DFT results

crystal	space group	system	functional	remark	result
baddeleyite-type hafnium(IV) oxide	-	Ba_{Hf}–S_{O} complex, q = 0, 3-fold coordinated O site, host O–Hf bond lengths 2.04–2.14 Å	DFT (r2SCAN)	such values missed their lab check	initial-state O 1s core-level binding-energy shift relative to the perfect crystal (single atom 4.8 Å from the defect center, lower value of the 2 inequivalent sites at that distance) -0.52 eV; initial-state ΔE_B(O 1s) w.r.t. perfect crystal (one atom at r = 4.8 Å from defect center, higher-valued of 2 site types at this r) 0.40 eV
zircon-type ZrSiO4	-	P_{Si}–v_{Zr} complex, q = -1	DFT (r2SCAN)	such values missed their lab check	initial-state ΔE_B(O 1s) w.r.t. perfect crystal (one atom at r = 2.9 Å from defect center, higher-valued of 2 site types at this r) 1.85 eV; initial-state Si 2p BE shift vs. pristine bulk (one atom, 3.3 Å from defect center) -0.79 eV; initial-state O 1s BE shift vs. pristine bulk (one atom, 3.6 Å from defect center) 2.26 eV; initial-state O 1s BE shift vs. pristine bulk (one atom, 4.0 Å from defect center) -1.22 eV; initial-state Si 2p BE shift vs. pristine bulk (one atom, 4.4 Å from defect center) 0.03 eV; initial-state Si 2p BE shift vs. pristine bulk (one atom, 4.5 Å from defect center) -0.16 eV
α-quartz silicon(IV) oxide	P3221	Zr_{Si}–K_{i} complex, q = +1	DFT (r2SCAN)	such values missed their lab check	initial-state O 1s BE shift vs. pristine bulk (one atom, 4.0 Å from defect center) 1.05 eV; initial-state O 1s BE shift vs. pristine bulk (one atom, 4.1 Å from defect center) 1.08 eV; initial-state Si 2p BE shift vs. pristine bulk (one atom, 4.1 Å from defect center) 1.03 eV; initial-state Si 2p BE shift vs. pristine bulk (one atom, 4.2 Å from defect center) 0.72 eV
zircon-type hafnium(IV) silicate	-	P_{Si}–Si_{Hf} complex, q = -1	DFT (r2SCAN)	such values missed their lab check	initial-state O 1s BE shift vs. pristine bulk (one atom, 2.9 Å from defect center) 0.59 eV; initial-state O 1s BE shift vs. pristine bulk (one atom, 3.0 Å from defect center) -1.45 eV; initial-state O 1s BE shift vs. pristine bulk (one atom, 3.1 Å from defect center) 0.31 eV; initial-state O 1s BE shift vs. pristine bulk (one atom, 3.7 Å from defect center) 0.04 eV; initial-state O 1s BE shift vs. pristine bulk (one atom, 3.8 Å from defect center) -0.15 eV
monoclinic ZrO2	P21/c	Si on Zr's site next to Ta on Zr's site, charge +1	DFT (r2SCAN)	such values missed their lab check	initial-state O 1s core-level binding-energy shift relative to the perfect crystal (single atom 1.6 Å from the defect center, lower value of the 2 inequivalent sites at that distance) -0.22 eV; initial-state ΔE_B(O 1s) w.r.t. perfect crystal (one atom at r = 1.6 Å from defect center, higher-valued of 2 site types at this r) -0.08 eV; initial-state O 1s BE shift vs. pristine bulk (one atom, 2.0 Å from defect center) 0.58 eV; initial-state O 1s core-level binding-energy shift relative to the perfect crystal (single atom 2.4 Å from the defect center, lower value of the 2 inequivalent sites at that distance) 0.32 eV; initial-state ΔE_B(O 1s) w.r.t. perfect crystal (one atom at r = 2.4 Å from defect center, higher-valued of 2 site types at this r) 0.69 eV; initial-state O 1s BE shift vs. pristine bulk (one atom, 2.7 Å from defect center) 0.24 eV
alpha-quartz GeO2	P3121	P on Ge's site next to a vacancy of O, charge -1	DFT (r2SCAN)	such values missed their lab check	initial-state O 1s BE shift vs. pristine bulk (one atom, 3.0 Å from defect center) -0.43 eV; initial-state O 1s BE shift vs. pristine bulk (one atom, 3.1 Å from defect center) -0.46 eV; initial-state Ge 2p BE shift vs. pristine bulk (one atom, 3.1 Å from defect center) -0.31 eV; initial-state O 1s BE shift vs. pristine bulk (one atom, 3.2 Å from defect center) -0.73 eV; initial-state Ge 2p BE shift vs. pristine bulk (one atom, 3.8 Å from defect center) -0.99 eV; initial-state O 1s BE shift vs. pristine bulk (one atom, 3.8 Å from defect center) -1.75 eV
rutile TiO2	P42/mnm	Cr on Ti's site, charge +2	DFT (r2SCAN)	such values missed their lab check	initial-state O 1s core-level binding-energy shift relative to the perfect crystal (single atom 1.7 Å from the defect center, lower value of the 2 inequivalent sites at that distance) 1.30 eV; initial-state ΔE_B(O 1s) w.r.t. perfect crystal (avg. of 2 atoms at r = 1.7 Å from defect center, higher-valued of 2 site types at this r) 1.42 eV; O 1s ΔBE (initial state, defective minus perfect crystal, 2-atom average at 2.0 Å from the defect center) 0.27 eV; initial-state O 1s BE shift vs. pristine bulk (one atom, 2.2 Å from defect center) 0.04 eV; initial-state O 1s BE shift vs. pristine bulk (one atom, 3.3 Å from defect center) -0.04 eV; O 1s ΔBE (initial state, defective minus perfect crystal, 3-atom average at 3.4 Å from the defect center) 0.02 eV
alpha-aluminum(III) oxide	R-3c	Y_{Al}–H_{i} complex, q = -1	DFT (r2SCAN)	such values missed their lab check	O 1s ΔBE (initial state, defective minus perfect crystal, 3-atom average at 2.0 Å from the defect center) -0.81 eV; O 1s ΔBE (initial state, defective minus perfect crystal, 3-atom average at 2.7 Å from the defect center) -0.62 eV; O 1s ΔBE (initial state, defective minus perfect crystal, 3-atom average at 3.0 Å from the defect center) -0.63 eV